formula, symmetry, system, theory, remark, result
Ga2AlPAs2, I-4m2, "(100) surface, 5.9 Å film", revPBE+D3, -, ionization potential 5.05 eV
monoclinic C4HfMoZr2, Cm, -, PBE, -, density of states within about 0.2 eV of the Fermi level 0.360 states/eV per atom
trigonal STeTi, P3m1, "2D form, 1 ML", PBEsol, doubtful, density of states within about 0.2 eV of the Fermi level 0.406 states/eV per atom
L10 NiFe, P4/mmm, -, PBE, -, formation energy -0.06 eV per atom
monoclinic AlAsGa3P3, Cm, -, PBEsol, -, highest zone-centre vibration of the computed cell 424.6 cm⁻¹; energy of mixing from Ga4P3As and Al4P3As in the Cm structure 1.976 meV/atom
TiTa2Co9, P4/mmm, -, PBE, -, density of states within about 0.4 eV of the Fermi level 1.074 states/eV per atom
face-centered cubic metallic lithium, -, "(110) face, thickness t = 6.1 Å", MACE-MPA-0 (machine-learned potential), -, surface energy 0.51 J/m²
body-centered cubic wolfram, -, "(110) face, thickness t = 4.5 Å", revPBE, -, density of states within about 0.2 eV of the Fermi level 0.917 states/eV per atom